Task: estimate the r2SCAN+rVV10 result for the reaction Si-H* + HfI4 → Si-HfI3* + HI (ligand exchange on a hydrogen-ended surface) on Si(100)-(2×1)-H with singly H-terminated dimer atoms (in-plane supercell area 1.18 nm²).
Answer: length of the new Hf-Si bond in the product 2.65 Å

Task: estimate the RPBE//rev-vdW-DF2 result for HCOOH* + F* -> HCOO* + HF* on Mo (111).
Answer: activation barrier from the separately adsorbed reactants 0.69 eV

Task: estimate the r2SCAN+rVV10 on rev-vdW-DF2 geometries result for an ordered monolayer of the carboxylic acid C19H38O2 (R-COOH → RCOO* + H*, R = octadecyl, H* on a surface anion) on ZrO2(-111) (monoclinic, clean surface) (remark: not checked against measurements; a small difference, which magnifies errors).
Answer: reaction energy per added molecule (on going from 2.25 to 4.51 per nm², negative if favourable) -3.2 eV

Q: What does ωB97M-V with measured sublimation enthalpies and rev-vdW-DF2's formation energy of the solid give for the reaction Co(tmeda)Cl2(g) + 3 SiH4(g) → CoSi2(s) + tmeda(g) + SiCl2(g) + 6 H2(g) (tmeda: tetramethylethylenediamine) (remark: this method missed its lab check)?
A: The reaction enthalpy at 298 K is -0.53 eV.

Q: What does r2SCAN+rVV10 give for the reaction HBr(g) → Br(surface) + 1/2 H2(g) on initially bare Ir(111), after adsorbing 11.8 Br per nm² (0.76 nm² cell) (remark: this method missed its lab check; a rebuilt layer, which a real surface needn't reach)?
A: The mean reaction energy (from zero up to this coverage) is -0.77 eV.

Q: What does rev-vdW-DF2//r2SCAN+rVV10 give for MoO2Cl2 adsorbed on a full inhibitor layer of (dimethylamino)trimethylsilane (bound by SiMe3(NMe2) → SiC5H14N* + ½ H2; 1.9 per nm²), less one molecule per cell, on Ru (0001), bare (in-plane cell area 1.57 nm²) (remark: not checked against measurements)?
A: The molecular adsorption energy (negative if bound) is -3.08 eV.

Q: What does HSE06 on r2SCAN geometries give for a Ga atom (bonded to 4 O at 1.81 to 1.90 Å) (the higher in coupling of 2 such) in low-density a-InGaZnO4 (ρ = 5.24 g/cm³) (pristine, quenched model 4) (remark: such values missed their lab check; a learned potential made the glass; the sign means little, as η is near 1)?
A: The quadrupole coupling C_Q of ⁷¹Ga is 19.1 MHz.

Q: What does DFT (LDA) give for wurtzite ZnO doped with 25% Ca on the cation sites (film orientation (0001), -1% biaxial strain, Zn36Ca12O48 simulation cell, one quasi-random structure) (remark: not checked against measurements)?
A: The longitudinal sound speed along c at open circuit is 6.09 km/s.

Task: estimate the ωB97M-V//ωB97X-D3(BJ) result for gaseous AlCl2(OMe) (name: dichloro(methoxo)aluminium).
Answer: change in the cation's energy on relaxing from the neutral's geometry -0.72 eV

Q: What does PBE0-D3(BJ)//ωB97X-D3(BJ) give for the gas-phase dissociation Pt(CO)2(PF3) → Pt(CO)(PF3) + CO (remark: not checked against measurements)?
A: The bond dissociation energy at 0 K is 1.29 eV.

Task: estimate the PBE0-D3(BJ)/SMD//B3LYP-D4 result for Ge–Te bond oxidation in GeH2(OH)-TeGeH3 (GeTe cluster model) by aqueous Br2 (1 M etchant, +3 explicit H2O, multi-step oxidation) (remark: this method missed its lab check; the vibrations don't confirm a saddle).
Answer: Gibbs energy of the second transition state relative to the separated reactants (Ge-O forms, Ge-Te breaks and Br-Br breaks, 25 °C) -56.3 kJ/mol

Task: estimate the ωB97M-V/SMD//B3LYP-D4 result for the aqueous oxidation of the Si-Si bond of SiH2(OH)-Si(SiH3)2GeH3 (a cluster model of SiGe) by peracetic acid (1 M etchant, +3 explicit H2O, multi-step oxidation) (remark: this method missed its lab check).
Answer: Gibbs energy barrier at 25 °C (largest rise from the reactants or any minimum reached first) 79.4 kJ/mol, log10 of the Eyring rate per bond in s⁻¹ (25 °C, 1 mol/L of etchant) -1.1 and log10 of the second-order Eyring rate constant per bond in L mol⁻¹ s⁻¹ (25 °C, dilute limit) -1.1

Task: estimate the r2SCAN+rVV10 result for SiCl4 adsorbate on non-crystalline SiO2 with an areal density of 4.1 Si-CH3 groups per nm² (undissociated, 0.69 molecules/nm²) (remark: one small patch, and a learned potential made the glass; at best metastable, as a reacted form is lower in r2SCAN+rVV10).
Answer: shortest nonbonded distance from adsorbate Cl to surface H 2.84 Å and largest change in Si-Cl bond length on adsorption 0.006 Å

Q: What does DFT-r2SCAN give for the H_{i}–O_{i} center in bixbyite diindium trioxide (space group Ia-3) (charge -1, C3 symmetry, local vibrational mode: the highest of 5, mainly a stretch of O-H)?
A: The isotope shift of the harmonic wavenumber (D in place of the defect's H) is -1006.7 cm-1, the harmonic H/D wavenumber ratio (D in place of the defect's H) is 1.375 and the isotope shift of the harmonic wavenumber (¹⁸O in place of ¹⁶O at the defect's O) is -11.8 cm-1.

Q: What does r2SCAN+rVV10//rev-vdW-DF2 give for SiCl2CH3 on the Si-terminated C49-TiSi2(021) surface (a < c < b) (remark: the same calculation in rev-vdW-DF2 missed its lab check)?
A: The formation energy (against CH4(g), SiH4(g), HCl(g) and H2(g)) is -2.46 eV.

Task: estimate the optB88-vdW//rev-vdW-DF2 result for the surface dissociation step C2H2(ad) → 2 CH(ad) on Ti5Si3(0001), Si/Ti termination (remark: the same calculation in rev-vdW-DF2 missed its lab check; the saddle has no imaginary mode on a rigid slab; the program warned about an electronic state; the barrier may be too low, as DFT didn't follow the whole path).
Answer: energy of the transition state relative to the gas-phase reactant -2.43 eV

Task: estimate the DFT-r2SCAN result for a Ga atom (bonded to 4 O; 3.05 Å from the defect) at interstitial H (charge -1; as H on metal; nearest metals Ga at 1.7 Å, Ga at 2.2 Å, In at 2.3 Å, In at 2.9 Å and Ga at 3.1 Å) in amorphous InGaO_x (In/Ga = 1/1) (remark: not checked against measurements; a learned potential made the glass; usually not the lowest form at this charge; includes a lasting rearrangement of the glass; without the cell's charged background, about 0.2 eV higher per unit of positive charge; with the core hole its sign may differ).
Answer: initial-state Ga 1s binding-energy shift (relative to its element's mean in the defect-free film) -0.12 eV and initial-state Ga 1s binding-energy shift (relative to the same atom without the defect) -0.01 eV

Task: estimate the r2SCAN+rVV10 result for N/β-Si3N4(0001) (6.0 OH nm⁻², 6.0 NH nm⁻²) (θ = 0.67 nm⁻²) (remark: the surface is metastable, as it has a lower form; a bond of the surface opens).
Answer: shortest bond from adsorbate N to surface Si 1.73 Å, shortest bond from adsorbate N to surface N 1.34 Å and shortest hydrogen bond (O-H···N, from the surface's H to the acceptor) 1.91 Å

Q: What does r2SCAN+rVV10 give for one Re atom on free-standing graphene with a divacancy whose 4 rim atoms are replaced by O (where it lands)?
A: The Bader charge of Re is 1.43 e, the Hirshfeld moment of Re is 2.35 μB, the net spin moment is 3 μB, the shortest Re-O distance is 1.89 Å and the shortest Re-C distance is 1.92 Å.

Q: What does LAK on r2SCAN geometries give for an O atom (bonded to 3 In and 1 Zn; to 2 In and 2 Zn without the defect; 2.08 Å from the defect) at an O vacancy holding one H (charge -1; as H on metal; the missing O was bonded to 1 In, 1 Ga and 2 Zn; nearest metals Zn at 2.0 Å, Ga at 2.0 Å, In at 2.1 Å, Zn at 2.3 Å and Zn at 3.4 Å) in amorphous 1:1:2 indium-gallium-zinc oxide (remark: such values missed their lab check; a learned potential made the glass; it may ionize in a larger cell; metals trap two of the electrons, and in HSE06 such forms are almost never as stable as charge +1)?
A: The quadrupole coupling C_Q of ¹⁷O is 1.55 MHz.

Q: What does DFT-HSE06 give for interstitial H in amorphous In-Ga-Zn oxide (In:Ga:Zn = 3:1:1) (mean over 13 sites with 3 In around the hydroxyl's O) (remark: a learned potential made the glass; not checked against measurements)?
A: The lowest single-hop barrier (charge +1, the proton moves to another O) is 0.61 eV.

Q: What does ωB97M-V//PBE0-D3(BJ) give for the gas-phase reaction SnMe3(NHiPr) → SnHMe3 + HN=CMe2 (remark: not checked against measurements)?
A: The reaction enthalpy at 298 K is 77.2 kJ/mol, the Gibbs energy of reaction at 298 K and 1 bar is 28 kJ/mol, the Gibbs energy of reaction at 500 K and 1 bar is -8 kJ/mol and the Gibbs energy of reaction at 700 K and 1 bar is -44 kJ/mol.

Q: What does DFT-r2SCAN give for an O atom (bonded to 4 In; 3.02 Å from the defect) at interstitial H (charge +1; as a hydroxyl; nearest metals Zn at 2.3 Å, In at 2.6 Å, In at 2.7 Å, In at 2.7 Å and Zn at 3.0 Å) in amorphous 5:1:3 indium-gallium-zinc oxide (remark: not checked against measurements; a learned potential made the glass; without the cell's charged background, about 0.2 eV higher per unit of positive charge; with the core hole its sign may differ)?
A: The initial-state O 1s binding-energy shift (relative to its element's mean in the defect-free film) is 0.09 eV and the initial-state O 1s binding-energy shift (relative to the same atom without the defect) is 0.29 eV.

Q: What does LAK on r2SCAN geometries give for a Zn atom (bonded to 4 O at 1.89 to 2.07 Å) in amorphous 4:2:3 indium-gallium-zinc oxide (pristine, quenched model 2) (remark: such values missed their lab check; a learned potential made the glass)?
A: The quadrupole coupling C_Q of ⁶⁷Zn is 25.8 MHz.